According to DFT-PBEsol, Cr(V) in NbVAl2 in #123 (doped with 25% chromium) has a D(E) averaged from about 0.4 eV below to about 0.4 eV above EF of 0.719 states/eV per atom, a spin polarization near EF of 6.71 %, a net spin magnetic moment per cell of 1.063 μ_B and a largest atomic spin magnetic moment of 1.113 μ_B. At the DFT-PBEsol level, neutral Hf(Fe) in HfFeIn5 in #47 (28 atoms per supercell, pure elements as reference) shows a defect formation enthalpy ΔHf of 1.1 eV. At the r2SCAN-L level, Lu substituting for U in UV2 in Fd-3m (1 in 8) (remark: doubtful: it includes the strain energy of another functional's geometry) shows a substitution energy of 0.6 eV. At the r2SCAN+rVV10 level, Au substituting for Si in C40 CrSi2 in P6222 (1 in 18) shows a substitution energy of 2.6 eV. According to DFT-PBEsol, MgHgZnS3 in #44 has a GH of 20.68 GPa, a modulus of elasticity (Hill average) of 56.08 GPa, an isotropic Poisson ratio (VRH) of 0.356, a longitudinal sound velocity vl (polycrystalline) of 4.389 km/s and a shear sound speed (polycrystalline) of 2.078 km/s. According to DFT-PBEsol, RhNi3Pd2 in #123 (remark: doubtful) has a D(E) averaged from about 0.4 eV below to about 0.4 eV above EF of 1.545 states/eV per atom and a spin polarization near EF of -33.48 %. According to DFT-r2SCAN, Ba3Sr3Au4Zn4As8 in C2/m (remark: doubtful: it includes the strain energy of another functional's geometry) has a ΔEf of -0.9 eV per atom. According to rVV10, a U4ReOsAl6(10-10) slab in #164 (4.5 Å thick) has a D(E) averaged from about 0.2 eV below to about 0.2 eV above EF of 1.487 states/eV per atom, a spin polarization near EF of 30.85 % and a largest atomic spin magnetic moment of 1.043 μ_B. At the DFT-HSE06 level, neutral V(Pt) in Sc2Rh4Pt2B in #139 (36 atoms per supercell, pure elements as reference) (remark: doubtful: it includes the strain energy of another functional's geometry) shows a defect formation enthalpy ΔHf of 2.9 eV. According to DFT-PBEsol, Fr2ZnCdSb2 in #38 has an atomic volume of 38 A^3/atom. According to DFT (LDA), a thin (110)-oriented layer of Ti3Te4 (around 7 angstroms thick, outermost tellurium swapped out for selenium) has a D(E) averaged from about 0.2 eV below to about 0.2 eV above EF of 0.954 states/eV per atom and a largest atomic spin magnetic moment of 0.000 μ_B. According to DFT-r2SCAN, rock-salt LaAs in Fm-3m has a highest Γ-point phonon frequency of the simulation cell of 147.6 cm^-1. According to DFT-r2SCAN, In substituting for Sn in SnGe5Si2 in I-4 (12.5% In) has a length of lattice vector a of 5.718 Å, a lattice parameter c of 11.41 Å, a mean distance between the dopant and its 4 nearest neighbours of 2.589 Å and a relative change in volume per atom of -0.090 %. According to DFT-r2SCAN, Ca2Sn2AsP in #99 has a ΔEf of -0.9 eV per atom. According to DFT-r2SCAN, Mn substituting for Cu in Cu2FeSnS4 in I-42m (1 in 8) (remark: not the ground state) has a net spin magnetic moment per cell of 20.04 μ_B and a largest atomic spin magnetic moment of 4.317 μ_B. At the GAM level, TiMn2O6 in #162 (remark: not the ground state; doubtful: it includes the strain energy of another functional's geometry) shows a ΔEf of -1.6 eV per atom. According to DFT-r2SCAN, RbTl2F7 in Cmmm has a ΔEf of -2.3 eV per atom. At the PBEsol+DMFT level, Zr2TiCo3Cu6 in #69 shows a largest screened d-shell local moment in the paramagnetic phase of 0.084 μ_B, an instantaneous d-shell moment (maximum over sites) of 1.634 μ_B and a mass enhancement factor of 1.129. According to DFT-HSE06, Ba2SrCaTe4 in #10 has a ΔEf of -2.0 eV per atom. At the DFT-HSE06 level, a SrMnPdAs2(100) slab in #119 (4.2 Å thick) shows a theoretical energy band gap of 0.0 eV. According to PBEsol+D3(BJ), the (100) surface of UIrSi3 in I4mm (4.1 Å film) (remark: doubtful: it includes the strain energy of another functional's geometry) has an E_surf of 2.2 J/m^2. According to GAM, Mo substituting for Cr in HfCrRuAl in F-43m (1 in 8) has a substitution energy of 0.9 eV. At the DFT-r2SCAN level, Co(Mn) in full-Heusler MnRu2Sb (1 out of 8) shows a substitution energy of 1.1 eV. At the DFT-PBEsol level, Y2MoWAs6 in #6 shows an energy relative to the composition-weighted average of YWAs3 and YMoAs3 in their P21/m forms of 0.408 meV atom⁻¹. At the rVV10 level, Nb2MoWSe8 in #25 shows a D(E) averaged from about 0.4 eV below to about 0.4 eV above EF of 0.567 states/eV per atom, a GH of 25.67 GPa, a modulus of elasticity (Hill average) of 65.38 GPa, a highest Γ-point phonon frequency of the simulation cell of 299.7 cm^-1, an energy relative to the composition-weighted average of NbMoSe4 and NbWSe4 in their Pmma forms of -0.030 meV atom⁻¹ and an isotropic Poisson ratio (VRH) of 0.273. According to DFT-HSE06, Cd2Zn3Se2Te3 in #8 has a theoretical energy band gap of 1.1 eV. According to MACE-MPA-0 (machine-learned potential), PbSnSeTe in #10 has an atomic volume of 32 A^3/atom. At the HISS level, the (100) surface of ZrS2 in P21/m (4.8 Å film) shows a theoretical minimum direct band gap of 2.249 eV. According to DFT-PBEsol, BaSrO2 in P4/mmm has an atomic volume of 19 A^3/atom. At the HSEsol level, Ni3C in R-3c shows a D(E) averaged from about 0.4 eV below to about 0.4 eV above EF of 0.349 states/eV per atom. According to r2SCAN+SOC, neutral V(Hf) in Ba2HfSe4 in #11 (28 atoms per supercell, pure elements as reference) (remark: doubtful: it includes the strain energy of another functional's geometry) has a defect formation enthalpy ΔHf of 6.0 eV. At the TM level, an IrNiSi(001) slab in #129 (11.9 Å thick) (remark: doubtful: the cell isn't fully relaxed) shows a work function φ of 5.2 eV.